Simulation summary

HSE06 hybrid DFT predicts that the (11-20) surface of MgHfAs2 [R-3m] (11.4 Å film) has a theoretical smallest direct gap of 0.366 eV.
PET-MAD-S 1.6 (machine-learned potential) gives Mg₂NH [Fd3̄m, cubic] a bulk modulus B of 84 GPa.
r2SCAN meta-GGA predicts that WDyB₄ [Pbam, orthorhombic] has a magnetic moment of 0.83 μB per atom.
HSE06 hybrid DFT gives the (112̄0) surface plane of WTaCN [P6̄m2, hexagonal] (7.3 Å thick) a WF of 4.69 eV.
r2SCAN+SOC predicts that the (112̄0) surface plane of TiTa₃C₄ [R3̄m, rhombohedral] (4.7 Å thick) has a DOS within ~0.2 eV of E_F of 0.503 states/eV per atom.
mBEEF predicts that Al₃Ga₂Mg₂ [C2/m, monoclinic] has a DOS within ~0.2 eV of E_F of 0.282 states/eV per atom.
rVV10 predicts that ordered In₀.₅Ga₀.₅S₀.₅Te₀.₅ [R3m, rhombohedral] has a bulk modulus B of 29 GPa.
DFT (PBEsol) gives the (100) surface plane of ordered CdSn₀.₅Si₀.₅As₂ [I4̄, tetragonal] (6.0 Å thick) a theoretical smallest direct gap of 1.057 eV.
DFT (PBEsol) predicts that the (110) surface plane of AgNiSc₂ [P4/mmm, tetragonal] (6.7 Å thick) has a DOS within ~0.2 eV of E_F of 0.793 states/eV per atom.
HSE06 hybrid DFT predicts that the (110) surface of Ca2ScPd3 [P4/mmm] (9.5 Å film) has a WF of 3.11 eV.
HSE06 hybrid DFT gives a neutral Sr vacancy (site 3 of 4) in Sr6IrRh [Amm2] (24-atom cell, from the pure elements) (remark: doubtful: it includes the strain energy of another functional's geometry) a formation energy of 1.23 eV.
LAK gives NbTa₄Ti₃C₄ [P3m1, trigonal] (remark: doubtful: it includes the strain energy of another functional's geometry) a heat of formation of -0.68 eV atom⁻¹.
r2SCAN meta-GGA predicts that GaZnPdIr₂FeTi₂ [I2₁2₁2₁, orthorhombic] has a volume of 13.9 Å³/atom.
r2SCAN meta-GGA gives a tin-on-indium substitution (SnIn) in AlInBP₃ [Pmn2₁, orthorhombic] (site fraction 1/4) a cell parameter a of 3.720 Å, a b lattice parameter of 11.58 Å, a c lattice constant of 5.186 Å, an average bond length at the dopant site (4 nearest neighbors) of 2.535 Å and a change in cell volume per atom of -0.505 %.
r2SCAN+rVV10 predicts that an antimony-on-zinc substitution (SbZn) in chalcopyrite ZnSiP₂ [I4̄2d, tetragonal] (site fraction 1/10) (remark: doubtful: it includes the strain energy of another functional's geometry) has a substitutional energy of 3.91 eV.
DFT (PBEsol) predicts that Cu8Al3 [C2/m] has a volume of 12.0 Å³/atom.
PET-MAD-S 1.6 (machine-learned potential) predicts that In₂CdZnAgNaS₆ [Pm, monoclinic] has a speed of sound (shear waves, polycrystal) of 1.834 km/s and a Debye temperature Θ_D from the average sound velocity of 212.2 K.
r2SCAN meta-GGA predicts that the (110) surface plane of Au₂Nb₃ [I4/mmm, tetragonal] (9.5 Å thick) has a WF of 4.63 eV.
HSE06 hybrid DFT predicts that Mo₂Ta₃ [I4/mmm, tetragonal] has a DOS within ~0.2 eV of E_F of 0.776 states/eV per atom.
PET-OMAD-S (machine-learned potential) gives Ba3Sr3Sn2Te8 [Pm] a heat of formation of -1.34 eV atom⁻¹.
HSE06 hybrid DFT predicts that the (10-11) surface of Rh4Cu [R-3m] (6.9 Å film) (remark: doubtful: it includes the strain energy of another functional's geometry) has a surface energy σ of 2.38 J/m².
r2SCAN+SOC predicts that neutral antisite gallium on the lanthanum sublattice (GaLa) in GaYLa₂N [P4/mmm, tetragonal] (30-atom simulation cell) has a DOS within ~0.4 eV of E_F of 0.563 states/eV per atom.
r2SCAN meta-GGA predicts that the (100) surface plane of InAg₃Ca [I4mm, tetragonal] (4.1 Å thick) has a surface energy σ of 0.78 J/m².
rMS-RPBEl gives a lutetium-on-barium substitution (LuBa) in Ca₃Ba₃As₂P₄ [P6̄2m, hexagonal] (11.1% Lu doping) a theoretical largest gap near E_F of 0.213 eV and a theoretical occupied-unoccupied gap of 0.000 eV.
WC predicts that the (001) surface plane of Ta [Im3̄m, cubic] (8.2 Å thick) has a DOS within ~0.2 eV of E_F of 0.820 states/eV per atom.
mBEEF predicts that the (112̄0) surface plane of ordered Sn₀.₈Ge₀.₂Te [R3̄m, rhombohedral] (4.4 Å thick) has an IP of 4.65 eV.
DFT (PBEsol) gives the (10-11) surface of Fe2Sb3 [R-3c] (7.8 Å film) a magnetic moment of 0.63 μB per atom.
HSE06 hybrid DFT predicts that a neutral vacancy on the tellurium sublattice (VTe) (site 1 of 6) in Hg₃Cd₄SeTe₆ [P1, triclinic] (28-atom simulation cell) has a theoretical largest gap near E_F of 1.105 eV and a theoretical occupied-unoccupied gap of 1.105 eV.
DFT-LDA gives the (001) surface plane of rocksalt NpN (4.8 Å thick) a magnetic moment of 1.88 μB per atom.
r2SCAN+SOC gives a nitrogen-on-carbon substitution (NC) in AuTi₃C [Cmcm, orthorhombic] (site fraction 1/6) a DOS within ~0.4 eV of E_F of 0.692 states/eV per atom.
PET-OMat-S (machine-learned potential) predicts that a neutral K vacancy (site 1 of 2) in K2NaSbCl6 [R3] (30-atom cell, from the pure elements) has a formation energy of 3.96 eV.
HSE06 hybrid DFT predicts that a neutral Al vacancy in Mg2NiAl3 [P63/mmc] (36-atom cell) has a DOS within ~0.4 eV of E_F of 0.267 states/eV per atom.